| Formula | Space group | System | Method | Remark | Result |
|---|---|---|---|---|---|
| Al7N2P2As3 | #8 | with the lattice vectors of Ga7N2P2As3 | r²SCAN+rVV10 | - | theoretical direct band gap 1.301 eV |
| NiCu10Al3 | #156 | 8 GPa | r2SCAN meta-GGA | - | theoretical E_gap 0.00 eV |
| Ga2SeS | #160 | +1% (0001) biaxial strain | r²SCAN+D3(BJ) | - | min. optical phonon freq. at Γ (imag. as negative) 73.59 1/cm |
| cobalt digermanide | #136 | +3% (001) biaxial strain | mBEEF | - | D(E) averaged from about 0.2 eV below to about 0.2 eV above EF 0.554 states/eV per atom |
| MnSnPb | #46 | - | DFT (PBEsol) | - | cell volume per atom 20.4 Å^3/atom |
| Pd2SeS3 | #4 | - | rVV10 | - | D(E) averaged from about 0.4 eV below to about 0.4 eV above EF 0.221 states/eV per atom; modulus of rigidity (Hill average) 21.86 GPa; Hill-averaged Young's modulus 56.66 GPa; Hill-averaged Poisson ratio 0.296; longitudinal wave velocity of the polycrystalline aggregate 3.792 km s⁻¹; polycrystalline transverse sound velocity 2.041 km s⁻¹ |
| Hf4Fe2IrRh | #123 | - | PET-OMat-S (machine-learned potential) | - | cell volume per atom 16.7 Å^3/atom |
| RbScS2 | #194 | - | HSE06 hybrid DFT | - | average electron effective mass 0.63 m0 |
| Nb5Ag | Cmmm | - | TPSS | - | D(E) averaged from about 0.2 eV below to about 0.2 eV above EF 0.953 states/eV per atom |
| Fe3In2B2 | #65 | ferromagnetic | TM | - | D(E) averaged from about 0.4 eV below to about 0.4 eV above EF 0.494 states/eV per atom; spin polarisation of the electronic states near the Fermi level -22.86 %; max. atomic spin moment ms 2.197 μB |
| TaIrCo4 | #216 | - | HSE06 hybrid DFT | doubtful | ΔHf -0.27 eV atom⁻¹ |
| La2Pd4GeSb3 | P-4m2 | - | SevenNet-0 (machine-learned potential) | - | K0 98 GPa |
| Ta5AgIn4 | P4/mmm | - | r2SCAN meta-GGA | - | cell volume per atom 19.0 Å^3/atom |
| B2 zinc oxide | - | - | WC | - | D(E) averaged from about 0.2 eV below to about 0.2 eV above EF 0.275 states/eV per atom; mean magnitude of the group velocity on the Fermi surface 1.471 10⁵ m/s |
| Ti3Te4 | #12 | - | BEEF-vdW | doubtful: it includes the strain energy of another functional's geometry | ΔHf -0.65 eV atom⁻¹ |
| Pd4In3Sn2Sb | #156 | - | vdW-DF-C09 | - | theoretical E_gap 0.00 eV |
| PdGa6 | P4/mmm | - | DFT (PBEsol) | - | cell volume per atom 17.6 Å^3/atom |
| Ba3Al2GeSi | #15 | - | optPBE-vdW | - | D(E) averaged from about 0.4 eV below to about 0.4 eV above EF 0.491 states/eV per atom; energy per atom referenced to the Imm2 atomic arrangement -0.269 meV per atom |
| ScTe | P63/mmc | +1.5% biaxial strain in the (10-10) plane | rSCAN | - | D(E) averaged from about 0.2 eV below to about 0.2 eV above EF 0.603 states/eV per atom |
| HgMn6Te7 | #119 | - | MS1 | - | net magnetization 2.14 μB per atom |
| LaScO2Se | #63 | +3.6% [100] uniaxial strain | DFT (PBEsol) | - | theoretical E_gap 2.01 eV |
| Ti2WAl2 | #12 | - | optB88-vdW | doubtful: it includes the strain energy of another functional's geometry | ΔHf -0.25 eV atom⁻¹ |
| Hf3Ta2N5 | C2/m | +1.2% biaxial strain in the (001) plane | r2SCAN meta-GGA | - | D(E) averaged from about 0.2 eV below to about 0.2 eV above EF 0.277 states/eV per atom; strain-induced change in total energy 5.563 meV per atom; mean biaxial stress (tension positive) 6.642 GPa |
| Ni2Cu2InSn | #187 | - | r2SCAN meta-GGA | - | theoretical E_gap 0.00 eV |
| C10H4Br2N4S4 | #14 | 4 GPa | r²SCAN+rVV10 | - | reciprocal of the direction-averaged inverse hole effective mass 1.018 m0 |
| Nb2W2CN2 | #5 | Imm2 configuration | r²SCAN+SOC | - | theoretical E_gap 0.00 eV |
| Y3ScO6 | R-3 | - | LDA (VWN) | - | theoretical direct band gap 4.480 eV |
| LaV2Si2C | #123 | - | DFT (PBEsol) | - | ΔHf -0.65 eV atom⁻¹ |
| CsLiTlBi | #160 | - | HSE12 | - | theoretical E_gap 0.77 eV |
| SnPtS3Se | #6 | - | rev-vdW-DF2 | - | ΔHf -0.48 eV atom⁻¹ |
| Tl4Se5Te | #87 | 1.5 GPa | DFT (PBEsol) | - | cell volume per atom 26.0 Å^3/atom |
| Sc3HfCd4 | #123 | - | r²SCAN+SOC | - | ΔHf -0.24 eV atom⁻¹ |